Relaxed structures from a DFT study of a Si vacancy near the interface of Hf0.5Zr0.5O2/SiO2 on Si(001)

They can include metastable forms and reference structures, such as a clean host or a free molecule. Learned potentials proposed many of the starting structures, and made any amorphous part.

A periodic cell (H8Hf34O260Si243Zr32), relaxed in HSE06:
577
Lattice="10.8885 10.8885 0 -10.8885 10.8885 0 1.0861 -0.355 38.0228" pbc="T T T"
O -2.555 8.08 0.242
O -8.028 13.587 0.174
O 2.864 13.585 0.183
O -2.558 18.977 0.235
Si -1.419 9.239 0.293
Si -6.853 14.712 0.308
Si 4.038 14.711 0.318
Si -1.417 20.131 0.287
Si 1.6 1.702 0.433
Si 2.012 7.032 0.396
Si 1.601 12.59 0.441
Si 2.016 17.924 0.39
Si -3.677 6.944 0.527
Si -6.772 9.371 0.471
Si 4.114 9.368 0.472
Si -3.676 17.837 0.519
Si -3.381 12.66 0.598
Si 7.509 12.662 0.607
Si -1.708 14.436 0.648
Si -1.707 3.549 0.654
Si 0.25 8.121 1.581
Si 0.251 19.011 1.575
Si 3.027 5.432 1.741
Si -8.059 10.921 1.659
Si -2.409 10.877 1.741
Si 2.831 10.919 1.663
Si 8.484 10.877 1.744
Si -5.215 13.642 1.688
Si 5.676 13.645 1.704
Si 3.026 16.325 1.741
Si -2.574 5.357 1.844
Si -5.247 8.163 1.783
Si 5.644 8.162 1.781
Si -2.576 16.249 1.832
Si 0.108 2.729 1.882
Si 0.105 13.621 1.881
Si -1.096 6.768 3.037
Si -9.357 9.508 3.036
Si 1.532 9.506 3.04
Si -6.614 12.244 3.016
Si 4.275 12.239 3.024
Si -1.096 17.655 3.027
Si 1.564 4.127 3.098
Si -3.852 9.544 3.083
Si 7.041 9.54 3.084
Si 1.562 15.019 3.096
Si -1.099 1.263 3.224
Si -3.958 4.08 3.21
Si -6.548 6.773 3.159
Si 4.344 6.769 3.156
Si -1.105 12.153 3.219
Si -3.962 14.969 3.189
Si -2.481 8.141 4.411
Si -7.974 8.165 4.427
Si 2.917 8.157 4.424
Si -5.256 10.89 4.422
Si 5.635 10.879 4.426
Si -7.957 13.602 4.418
Si 2.927 13.604 4.415
Si -2.478 19.021 4.409
Si -2.535 2.666 4.487
Si 0.219 5.454 4.478
Si -10.631 10.807 4.537
Si 0.253 10.811 4.53
Si -2.538 13.569 4.469
Si 0.215 16.347 4.474
Si -5.243 5.452 4.58
Si -5.244 16.325 4.571
Si -1.159 4.066 5.816
Si 4.257 4.052 5.845
Si 1.576 6.808 5.821
Si -6.603 9.524 5.806
Si -1.156 9.476 5.836
Si 4.292 9.504 5.806
Si -9.281 12.236 5.83
Si -3.905 12.227 5.82
Si 1.601 12.235 5.825
Si 6.995 12.193 5.836
Si -1.155 14.95 5.81
Si 4.263 14.938 5.836
Si -3.827 17.688 5.844
Si 1.571 17.699 5.818
Si -1.146 20.348 5.838
Si -3.838 6.833 5.858
Si 0.205 2.696 7.176
Si -2.509 5.427 7.205
Si 2.92 5.438 7.188
Si 0.201 8.124 7.191
Si 5.665 8.145 7.191
Si -5.219 8.209 7.211
Si 8.362 10.807 7.191
Si -7.933 10.887 7.212
Si -2.523 10.87 7.164
Si 2.949 10.874 7.191
Si -5.246 13.592 7.186
Si 0.211 13.592 7.18
Si 5.646 13.577 7.171
Si -2.495 16.3 7.21
Si 2.929 16.334 7.168
Si 0.208 19.009 7.21
Si 1.54 4.099 8.532
Si -6.582 6.792 8.528
Si -9.315 9.497 8.537
Si 1.563 9.492 8.52
Si -1.18 12.231 8.535
Si 9.712 12.205 8.519
Si 6.995 14.933 8.538
Si 1.593 14.965 8.519
Si -1.176 6.808 8.573
Si 4.313 6.763 8.556
Si 7.045 9.434 8.605
Si -3.875 9.602 8.601
Si 4.335 12.213 8.553
Si -6.578 12.262 8.583
Si -3.883 14.934 8.554
Si -1.134 17.644 8.587
Si 2.92 2.76 9.882
Si 0.166 5.428 9.91
Si 5.662 5.386 9.946
Si 2.935 8.141 9.881
Si -7.908 8.176 9.895
Si -2.538 8.194 9.937
Si 0.171 10.832 9.86
Si 5.694 10.839 9.914
Si 11.041 10.812 9.873
Si 8.329 13.54 9.896
Si -2.53 13.589 9.939
Si 2.987 13.628 9.862
Si 0.265 16.307 9.91
Si 5.652 16.311 9.902
Si 8.363 8.013 10.023
Si -5.176 11.021 10.014
Si 1.532 1.346 11.107
Si 1.641 12.167 11.076
Si -1.241 4.061 11.217
Si 1.511 6.837 11.231
Si 4.378 9.427 11.232
Si -6.518 9.552 11.237
Si -1.083 14.903 11.215
Si 4.24 4.114 11.324
Si -3.915 6.812 11.262
Si 9.701 9.462 11.317
Si -1.224 9.583 11.33
Si 7.02 12.17 11.337
Si 4.33 14.955 11.311
Si 1.626 17.692 11.25
Si -3.821 17.43 11.444
Si -3.9 12.445 11.521
Si 0.119 2.615 12.444
Si 3.012 10.884 12.444
Si -7.917 10.978 12.433
Si 0.278 13.442 12.419
Si -2.575 5.443 12.608
Si 2.862 5.527 12.608
Si 0.172 8.191 12.616
Si 2.983 16.376 12.646
Si 0.266 19.037 12.618
Si 5.672 8.027 12.66
Si -5.211 8.194 12.677
Si 5.685 13.57 12.697
Si 8.297 10.737 12.754
Si -2.577 10.932 12.792
Si -2.336 16.021 12.848
Si -5.375 13.858 12.971
Si 1.476 4.012 13.703
Si 1.562 14.869 13.72
Si -9.219 9.622 13.775
Si 1.637 9.596 13.792
Si 9.722 12.174 13.93
Si -1.182 6.804 13.954
Si 4.307 12.136 13.969
Si -6.661 12.189 14.018
Si -1.082 12.299 13.986
Si -1.03 17.622 13.972
Si -6.65 6.93 14.081
Si 4.173 6.858 14.074
Si 6.988 14.994 14.065
Si 6.965 9.303 14.188
Si -3.897 9.499 14.203
O -4.982 14.984 14.181
Si -1.898 14.316 14.912
Si 2.544 2.502 15.094
Si 0.018 5.156 15.078
Si 5.714 5.452 15.122
Si 2.666 13.374 15.104
Si -0.033 15.853 15.079
Si 0.502 0.191 15.162
Si -2.187 2.942 15.213
Si 0.561 11.101 15.22
Si -5.053 5.775 15.341
Si 3.25 8.736 15.258
Si -7.647 8.77 15.264
Si 5.105 10.314 15.267
Si -5.817 10.387 15.302
O -3.756 17.133 15.361
Si -2.727 18.429 15.393
Si -2.662 7.845 15.487
O 1.455 1.421 15.65
O -1.07 4.058 15.681
O 1.604 12.269 15.667
O -3.835 6.76 15.792
H 0.82 5.767 16.16
O -2.774 13.835 16.25
H 0.69 16.216 16.307
O 2.985 3.354 16.402
O 3.099 14.198 16.436
O 0.225 21.128 16.54
O 5.226 5.151 16.638
O 0.325 10.264 16.614
O 8.187 13.058 16.558
O 2.482 8.634 16.733
H 5.398 10.731 16.668
H -5.533 10.812 16.702
O 2.411 19.532 16.707
O 5.092 16.328 16.752
O -1.983 8.11 16.967
O -2.222 18.689 16.952
Si 1.181 20.244 17.52
Si 1.289 9.363 17.58
Si -2.95 13.707 17.878
O 6.527 14.512 17.874
Si 2.566 3.388 17.958
O -0.865 5.933 17.998
Si 7.873 13.634 18.036
Si 2.656 14.24 17.991
O -0.831 16.755 18.041
O 1.065 4.014 18.117
Si -5.559 15.488 18.143
Si 5.34 15.566 18.144
O 0.179 19.142 18.142
Si -1.109 7.521 18.209
O -4.39 14.38 18.178
O 1.153 14.858 18.163
Si -1.209 18.319 18.184
O 0.328 8.256 18.253
O -1.65 3.491 18.527
O -8.265 12.775 18.53
O -1.541 14.309 18.453
O 3.825 4.189 18.624
O -3.198 12.289 18.644
O 2.727 12.753 18.587
Si -0.39 4.527 18.667
O 1.983 10.244 18.744
O -9.046 10.256 18.693
O 3.884 15.065 18.671
Si -0.311 15.362 18.692
O 7.411 12.468 19.027
O -4.942 5.61 19.318
O 5.884 5.642 19.263
Si -8.887 11.656 19.498
O -1.883 7.762 19.64
Si 2.098 11.641 19.559
O -1.934 18.61 19.633
O 0.524 1.314 19.9
O -4.196 10.126 19.872
O 0.603 12.17 19.92
O 6.627 10.137 20.004
Si -3.318 11.498 20.078
O -0.175 4.796 20.236
Si 7.501 11.487 20.293
O -0.143 15.625 20.261
O -1.75 11.189 20.425
O 9.095 11.184 20.454
Si -4.507 5.248 20.837
O -7.998 11.497 20.831
Si -4.527 16.153 20.776
O 2.959 11.49 20.909
O -3.073 15.513 21.05
Si -0.532 1.068 21.07
O -3.063 4.602 21.112
Si -0.493 11.947 21.059
Si -1.681 8.035 21.229
Hf -4.858 8.86 21.226
Si -1.701 18.904 21.218
Hf 5.988 8.851 21.334
O -3.852 12.199 21.445
O -5.608 15.117 21.437
O -4.515 6.726 21.521
O 6.353 6.726 21.497
O 5.296 15.1 21.481
O -0.498 8.983 21.585
O -0.508 19.852 21.553
O 3.256 5.813 21.707
O 7.068 12.136 21.695
O 3.276 16.694 21.692
Zr -1.172 4.515 21.848
Zr -1.196 15.381 21.845
O -0.876 2.449 21.913
O -6.692 8.283 21.916
O 4.145 8.287 21.946
O -0.848 13.332 21.888
O -3.028 8.64 22.012
O 7.859 8.614 22.041
O -1.562 6.644 22.107
O -1.562 17.516 22.096
O 1.595 18.642 22.135
O 2.849 3.203 22.158
Si 3.893 4.415 22.21
O 1.555 7.731 22.2
O 2.871 14.079 22.205
Si 3.901 15.304 22.235
O 0.119 0.309 22.349
Si 3.021 7.231 22.424
O 0.125 11.198 22.361
Si 3.054 18.127 22.388
O -5.411 10.296 22.515
O 5.416 10.306 22.632
Hf -7.784 11.988 22.73
Hf 3.152 11.968 22.816
Zr 0.705 20.148 23.103
O 0.393 4.838 23.183
Zr 0.69 9.268 23.152
O 0.386 15.711 23.175
O -8.29 10.023 23.258
O 2.582 10.008 23.324
Zr -3.311 6.695 23.366
Hf -4.292 11.827 23.394
Zr -3.313 17.566 23.354
O -6.014 12.833 23.506
Hf 6.582 11.782 23.587
O 4.893 12.864 23.623
O 1.576 1.876 23.716
O 1.586 12.749 23.739
O 3.849 4.617 23.872
O -4.42 5.072 23.866
O -2.484 12.915 23.946
O 3.841 15.539 23.887
O -4.427 15.942 23.852
Hf -0.458 1.589 23.969
O -2.036 4.92 23.975
Hf -0.451 12.476 23.959
O 8.406 12.914 24.047
O -2.04 15.8 23.954
O 3.344 7.234 24.094
O 5.874 7.644 24.089
O -5.001 7.659 24.12
Zr -6.42 9.26 24.107
O 3.356 18.144 24.058
Hf 1.844 3.874 24.208
Zr 4.438 9.235 24.174
Hf 1.846 14.758 24.203
O 0.582 7.873 24.716
O 0.588 18.759 24.666
Zr -0.464 6.069 24.777
O -2.163 7.491 24.831
O -4.634 10.251 24.834
O -0.255 10.68 24.782
O 10.637 10.679 24.777
Zr -0.464 16.954 24.758
O -2.171 18.367 24.82
O 6.24 10.194 24.949
Hf 5.035 5.952 25.031
Hf 5.039 16.862 25.033
O -7.183 11.257 25.082
O 3.714 11.253 25.121
Zr -3.391 14.54 25.051
Zr 7.505 14.553 25.071
O 0.117 3.097 25.296
O 0.111 13.988 25.292
O 1.383 5.515 25.494
O -4.321 12.634 25.463
O 1.387 16.415 25.474
O 6.574 12.614 25.58
Zr -6.352 13.103 25.698
Zr 4.539 13.126 25.779
O 2.709 3.041 25.921
O 2.702 13.938 25.931
O -7.183 8.82 26.021
O -5.31 14.942 25.968
O 5.583 14.954 25.974
Hf 2.154 18.253 26.032
Hf 2.15 7.351 26.065
O 3.703 8.803 26.081
O -4.18 6.305 26.38
O 6.701 6.3 26.365
O 3.759 6.073 26.561
O -2.258 9.783 26.556
O 8.631 9.784 26.576
O -1.094 16.92 26.641
O 3.756 16.98 26.553
O -1.101 6.035 26.655
Zr -4.05 10.683 26.722
Hf -2.582 7.615 26.835
Hf 8.305 7.606 26.83
Hf -0.348 10.47 26.83
Hf 10.541 10.477 26.822
Zr 6.836 10.665 26.818
O 1.472 0.811 26.909
O 1.275 9.153 26.931
Zr -7.854 10.504 26.937
O 1.469 11.7 26.918
O -2.906 14.66 26.949
O 1.273 20.04 26.907
O -2.904 3.783 26.97
Zr 3.028 10.502 26.972
O -0.942 1.501 27.116
O -0.944 12.385 27.102
Hf 0.935 2.748 27.199
Hf 0.929 13.638 27.196
O -6.169 11.82 27.346
O 4.708 11.813 27.401
O 6.536 8.829 27.627
O -4.378 8.871 27.587
Zr -4.39 15.837 27.937
Zr -4.387 4.962 27.952
O 1.9 6.906 28.104
O -0.926 7.95 28.101
O 1.895 17.798 28.084
O -0.924 18.83 28.094
O -3.625 12.066 28.167
O 7.277 12.061 28.236
O -0.504 14.834 28.249
O -0.495 3.953 28.257
O 2.251 3.791 28.377
Hf -2.017 13.416 28.437
O 2.246 14.686 28.376
Hf 8.88 13.427 28.453
O -5.974 14.591 28.518
O 4.917 14.58 28.509
Zr 3.349 16.402 28.546
Zr 3.362 5.499 28.555
O -2.862 6.205 28.607
O -2.859 17.08 28.591
Hf -0.929 5.893 28.815
Hf -0.926 16.778 28.805
O -5.687 6.448 28.895
O 5.21 6.433 28.905
O -8.102 9.727 28.921
O -0.266 10.359 28.921
O 10.626 10.355 28.916
Zr 0.822 8.54 29.05
O 2.773 9.734 28.954
Zr 0.825 19.426 29.035
Zr -5.283 12.792 29.239
Zr 5.612 12.805 29.267
O 0.915 1.894 29.431
Hf -5.114 8.386 29.433
O 0.919 12.785 29.435
Hf 5.784 8.357 29.462
O -3.591 14.367 29.463
O 7.301 14.38 29.482
O -5.486 10.511 29.693
O 5.411 10.487 29.699
O -7.155 12.416 29.934
O 3.744 12.417 29.964
O 0.182 6.957 30.188
O 0.185 17.846 30.18
Hf 2.359 2.988 30.269
O -1.643 12.767 30.319
O 9.256 12.776 30.335
Hf 2.364 13.879 30.268
O 2.895 5.118 30.438
O -3.516 8.254 30.441
O 2.906 16.009 30.433
O 7.386 8.23 30.461
Hf -7.285 10.39 30.574
Hf 3.621 10.386 30.592
Zr -0.001 11.399 30.649
Zr 10.888 11.396 30.645
O -1.331 4.669 30.832
O -1.332 15.554 30.829
O -6.456 8.515 30.959
O 4.433 8.503 30.978
O 0.891 9.378 30.964
O 0.914 20.268 30.951
O -5.037 13.404 31.317
O 5.856 13.41 31.335
Zr -2.967 14.152 31.47
Zr 7.928 14.153 31.488
O 1.977 0.873 31.669
O 1.07 3.704 31.734
O 1.973 11.756 31.678
O 1.073 14.597 31.727
Si -0.295 4.513 32.05
Si -3.167 8.444 32.004
Si 7.731 8.434 32.023
Si -0.294 15.403 32.047
O 3.521 3.401 32.129
O 3.52 14.292 32.135
O -3.792 4.958 32.186
Hf 0.279 7.882 32.225
O -3.798 15.843 32.176
Hf 0.291 18.774 32.217
O 2.414 7.231 32.341
O -1.707 7.884 32.257
O 2.419 18.123 32.329
O -1.694 18.769 32.27
O -3.406 9.989 32.389
O 7.488 9.98 32.401
O -0.995 11.031 32.366
O 9.897 11.019 32.363
Zr 2.528 5.201 32.549
Zr 2.53 16.093 32.545
Si -6.048 13.505 32.592
Si 4.836 13.508 32.605
O 0.355 5.834 32.697
O -3.062 12.629 32.714
O 7.831 12.62 32.719
O 0.359 16.726 32.69
O -4.357 7.627 32.841
O -7.664 9.862 32.763
O 3.229 9.86 32.774
O 6.539 7.619 32.857
O 4.762 5.985 33.047
Hf -6.809 7.982 33.025
Hf 4.074 7.976 33.04
Si -2.466 11.167 33.011
Si 8.43 11.159 33.017
O -6.62 12.028 32.97
O 4.265 12.03 32.978
O 4.762 16.876 33.04
Si -8.128 11.384 33.064
Si 2.758 11.382 33.072
O -1.083 3.609 33.177
Si -4.483 5.98 33.193
Si 6.407 5.971 33.194
O -1.075 14.499 33.177
O -5.458 14.212 33.939
O 5.43 14.214 33.95
O 0.295 8.72 34.026
O 0.307 19.608 34.021
O 1.937 0.799 34.385
O 1.939 11.682 34.396
O 2.46 5.243 34.504
O 2.463 16.136 34.499
O -3.685 5.873 34.611
O -2.618 10.978 34.631
O 8.281 10.976 34.639
O -3.674 16.744 34.606
Si -0.878 3.448 34.834
Si -0.873 14.335 34.833
O 3.435 7.653 34.903
O 3.441 18.546 34.89
O 0.643 2.89 35.191
O 0.647 13.776 35.195
O 3.499 2.533 35.433
O -1.245 4.915 35.392
O -1.614 7.466 35.358
O -2.065 13.4 35.351
O 3.501 13.419 35.442
O 8.821 13.401 35.355
O -1.235 15.801 35.397
O -1.606 18.352 35.351
Si 1.973 1.947 35.54
Si 2.469 6.492 35.533
Si -0.123 8.144 35.464
Si 1.975 12.833 35.548
Si -5.766 13.687 35.468
Si 5.125 13.683 35.477
Si 2.477 17.386 35.526
Si -0.116 19.034 35.459
Si -2.39 6.066 35.585
O -4.665 12.476 35.604
O 6.224 12.471 35.606
Si -2.382 16.951 35.581
Si -3.055 12.147 35.655
Si 7.835 12.145 35.66
O 0.96 7.002 35.821
O 0.969 17.896 35.821
O -0.076 9.21 36.721
O -5.447 14.675 36.728
O 5.447 14.668 36.738
O -0.074 20.101 36.715
O 1.891 1.243 36.998
O 2.891 5.919 36.995
O 1.893 12.129 37.006
O 2.903 16.812 36.987
O -3.009 5.991 37.085
O -3.008 16.885 37.078
O -2.725 11.691 37.158
O 8.162 11.695 37.167
H -0.151 3.619 37.344
H -5.035 9.595 37.289
H 5.848 9.591 37.288
H -0.148 14.505 37.339
O -6.771 7.892 38.012
O 4.115 7.886 38.016
